DFT results

1. wurtzite Al0.75Sc0.25N with Y on 16.7% of the cation sites, (0001) film at +3% biaxial strain, one quasi-random Al28Sc12Y8N48 cell, single domain: LDA (remark: not checked against measurements) C11 249 GPa, C12 141 GPa, C13 132 GPa, C33 127 GPa, C44 114 GPa
2. polar orthorhombic (Pca21) ZrO2 with Mn on 9.38% of the cation sites and compensating vacancies on 4.69% of the O sites, stress-free, one quasi-random Zr29Mn3O61 cell, single domain, axis 1 the long one and 3 along the polarization as counted from fluorite: PBEsol (remark: not checked against measurements; a more distorted form of the stress-free polar phase is lower) C11 295 GPa, C22 343 GPa, C33 334 GPa, C23 120 GPa, C13 96 GPa, C12 124 GPa
3. Ga-substituted polar orthorhombic ZrO2 with Ga on 6.25% of cation sites and 1.56% of the O sites vacant to compensate it, single-domain (111) epitaxial film at +1% in-plane biaxial strain, single Zr30Ga2O63 SQS, 1 ∥ long axis, 3 ∥ polarization defined relative to the fluorite phase: PBEsol (remark: not checked against measurements) C11 296 GPa, C22 354 GPa, C33 365 GPa, C23 123 GPa, C13 93 GPa, C12 115 GPa
4. polar orthorhombic (Pca21) ZrO2 with La on 6.25% of the cation sites and Nb on 6.25% of the cation sites, stress-free, one quasi-random Zr28La2Nb2O64 cell, single domain, axis 1 the long one and 3 along the polarization as counted from fluorite: LDA (remark: not checked against measurements) C11 370 GPa, C22 381 GPa, C33 350 GPa, C23 134 GPa, C13 123 GPa, C12 158 GPa
5. wurtzite AlN doped with 25% In on the cation sites, with the dopants aligned in continuous columns along the c axis, relaxed lattice, Al36In12N48 simulation cell, single ferroelectric domain: LDA (remark: not checked against measurements) C11 340 GPa, C12 137 GPa, C13 108 GPa, C33 342 GPa, C44 92 GPa
6. In-substituted polar orthorhombic HfO2 with In on 18.8% of cation sites and 4.69% of the O sites vacant to compensate it, σ = 0, Hf26In6O61 SQS (one configuration), monodomain, direction 1 = longest axis, direction 3 = +P defined from the fluorite structure: PBEsol (remark: not checked against measurements) C11 322 GPa, C22 360 GPa, C33 373 GPa, C23 128 GPa, C13 105 GPa, C12 125 GPa
7. Si-doped polar orthorhombic ZrO2 (Pca2₁) with Si on 6.25% of cation sites, single-domain (111) epitaxial film at 0% in-plane biaxial strain, single Zr30Si2O64 SQS, 1 ∥ long axis, 3 ∥ polarization defined relative to the fluorite phase: r2SCAN+rVV10 (remark: not checked against measurements) C11 313 GPa, C22 373 GPa, C33 381 GPa, C23 133 GPa, C13 104 GPa, C12 122 GPa
8. wurtzite GaN with Y on 16.7% of the cation sites, (0001) film at -2% biaxial strain, one quasi-random Ga40Y8N48 cell, single domain: r2SCAN+rVV10 (remark: not checked against measurements) C11 307 GPa, C12 153 GPa, C13 123 GPa, C33 321 GPa, C44 67 GPa
9. Sc-substituted wurtzite GaN (16.7% cation-site substitution), (0001) film, εxx = εyy = -2%, single SQS cell (Ga40Sc8N48), single ferroelectric domain: r2SCAN+rVV10 (remark: not checked against measurements) C11 343 GPa, C12 162 GPa, C13 125 GPa, C33 357 GPa, C44 76 GPa
10. polar orthorhombic (Pca21) ZrO2 with Y on 12.5% of the cation sites and compensating vacancies on 3.12% of the O sites, (001) film at +2% biaxial strain, one quasi-random Zr28Y4O62 cell, single domain, axis 1 the long one and 3 along the polarization as counted from fluorite: r2SCAN (remark: not checked against measurements; a more distorted form of the stress-free polar phase is lower) C11 235 GPa, C22 323 GPa, C33 334 GPa, C23 106 GPa, C13 74 GPa, C12 71 GPa
11. Gd-substituted wurtzite GaN (33.3% cation-site substitution), (0001) film, εxx = εyy = +3%, single SQS cell (Ga32Gd16N48), single ferroelectric domain: r2SCAN+rVV10 (remark: not checked against measurements) C11 204 GPa, C12 104 GPa, C13 101 GPa, C33 207 GPa, C44 70 GPa
12. wurtzite Al0.67Sc0.33N with La on 8.33% of the cation sites, (0001) film at -1% biaxial strain, one quasi-random Al28Sc16La4N48 cell, single domain: r2SCAN (remark: not checked against measurements) C11 260 GPa, C12 141 GPa, C13 119 GPa, C33 228 GPa, C44 75 GPa
13. Gd-substituted polar orthorhombic HfO2 with Gd on 6.25% of cation sites and 1.56% of the O sites vacant to compensate it, single-domain (001) epitaxial film at -1% in-plane biaxial strain, single Hf30Gd2O63 SQS, 1 ∥ long axis, 3 ∥ polarization defined relative to the fluorite phase: r2SCAN (remark: not checked against measurements) C11 404 GPa, C22 399 GPa, C33 406 GPa, C23 137 GPa, C13 125 GPa, C12 167 GPa
14. polar orthorhombic (Pca21) HfO2 with Ba on 6.25% of the cation sites and compensating vacancies on 3.12% of the O sites, stress-free, one quasi-random Hf30Ba2O62 cell, single domain, axis 1 the long one and 3 along the polarization as counted from fluorite: r2SCAN (remark: not checked against measurements) C11 337 GPa, C22 337 GPa, C33 352 GPa, C23 109 GPa, C13 96 GPa, C12 119 GPa
15. Y-substituted wurtzite Al0.67Sc0.33N (16.7% cation-site substitution), (0001) film, εxx = εyy = -1%, single SQS cell (Al24Sc16Y8N48), single ferroelectric domain: PBEsol (remark: not checked against measurements) C11 248 GPa, C12 150 GPa, C13 130 GPa, C33 161 GPa, C44 85 GPa
16. wurtzite AlN with Zn on 12.5% of the cation sites and Hf on 12.5% of the cation sites, stress-free, one quasi-random Al36Zn6Hf6N48 cell, single domain: r2SCAN+rVV10 (remark: not checked against measurements) C11 343 GPa, C12 147 GPa, C13 123 GPa, C33 274 GPa, C44 102 GPa